formula	symmetry	system	functional	remark	result
CsNb3Sn5	P6/mmm	-	r²SCAN	-	shear elastic modulus 21 GPa; E 50 GPa
Cs2ZrSnTe4	P2/m	-	r2SCAN+rVV10	-	compression modulus 31 GPa
ThSc8Ge2S8	P2/m	(113)-oriented surface	r²SCAN	-	surface energy σ 0.65 J/m²
Ti6KN8	P21/m	-	PBEsol	-	E_form -1.51 eV atom⁻¹
Ga6SbBr6Cl5	C2	-	rev-vdW-DF2	-	E_form -0.78 eV atom⁻¹
TeSe2	P-3m1	-	r2SCAN+D4	-	E_form 0.01 eV atom⁻¹
V7Li2Si4S16	P1	-	HSE06	-	calculated Eg^dir 2.65 eV
Ga3AlO6	R-3	-	r²SCAN	-	electronic dielectric permittivity εel (r2SCAN meta-GGA) 3.75
Zr3Hf5N2	Ibam	-	r²SCAN	-	volumetric mass density 10.68 g/cc; energy relative to competing phases 117 meV per atom; cohesive energy (E_coh) 6.57 eV atom⁻¹; Fermi-level density of states 0.83 per eV per atom
NbCsTeO6	P4122	(113)-oriented surface	r²SCAN	-	surface energy σ 1.04 J/m²
Nb5HfS8	Pm	-	r²SCAN	-	volumetric mass density 5.35 g/cc; energy relative to competing phases 15 meV per atom; cohesive energy (E_coh) 5.80 eV atom⁻¹; Fermi-level density of states 0.23 per eV per atom
Ga2Ag9Pt7	P3m1	-	r²SCAN	-	compression modulus 141 GPa
PbZr2	P63/mmc	-	r²SCAN	-	cell volume per atom 22.9 Å³ per atom
AlBeGeN3	P-421m	-	HSEsol	-	calculated bandgap energy 3.97 eV
Sr3Zr2O7	I4/mmm	(001) surface	HSE06, with the vacuum from r2SCAN	-	ionisation energy (IE) of the most stable crystal face calculated with HSE06 5.16 eV; EA (HSE06) 0.41 eV
Al2FeY	Cmcm	(041)-oriented surface	r²SCAN	-	work function Φ 3.74 eV
NiMg4O5	Fdd2	-	r²SCAN	the magnetic order is undecided	largest atomic magnetic moment 1.62 Bohr magnetons; magnetization 0.25 T; ferromagnetic stabilization energy relative to the lowest competing magnetic order 0.0 meV per magnetic atom
WNiB	P-62m	-	r²SCAN	-	compression modulus 333 GPa
Cs2Rb2Ge4Nb2O15	C2	-	r²SCAN	-	magnetization M 0.00 μB per atom
Fe5O8	P21/c	-	r2SCAN+U	-	largest atomic magnetic moment 3.86 Bohr magnetons; magnetization 0.00 T; ferromagnetic stabilization energy relative to the lowest competing magnetic order -189.1 meV per magnetic atom
Mg2SrAs2	P63/mmc	-	r²SCAN	-	magnetization M 0.00 μB per atom
SnRaO3	P63/mmc	-	r²SCAN	-	cell volume per atom 15.7 Å³ per atom
PtRu3	P-3m1	-	r²SCAN	-	magnetization M 0.00 μB per atom
Hg2Rh4Mg5	I4/mmm	(001)-oriented surface	r²SCAN	-	r²SCAN ΔE_ads(Cl) -0.49 eV
Sc2Te3	R-3	-	G0W0@r2SCAN	-	smallest direct quasiparticle gap from G0W0 on top of r2SCAN 1.47 eV; G₀W₀/r²SCAN gap difference Eg(direct) − Eg(fundamental) 0.11 eV
Ca3ThN3	Pm-3m	-	r2SCAN+rVV10	the magnetic order is undecided	largest atomic magnetic moment 0.05 Bohr magnetons; magnetization 0.09 T; modulus of the electron spin polarization P(EF) 46 %
Ag6As4O13F	Cm	(110)-oriented surface	r²SCAN	-	surface energy σ 0.37 J/m²
AlSc4Y7N12	Cm	-	r2SCANh	-	magnetization M 0.00 μB per atom
Al38VN39	Cm	-	r²SCAN	-	compression modulus 209 GPa
alpha-NaFeO2-type HfSrN2	-	-	HSE06	-	calculated Eg^dir 1.85 eV; calculated Eg (with SOC) 1.13 eV; volumetric mass density 8.58 g/cc; energy relative to competing phases 11 meV per atom
Tl2Hf5B8	P-6m2	(0001)-oriented surface	r²SCAN	-	work function Φ 4.15 eV
W7Hf	Im-3m	-	PBEsol	-	volumetric mass density 18.92 g/cc; energy relative to competing phases 59 meV per atom; Fermi-level density of states 0.36 per eV per atom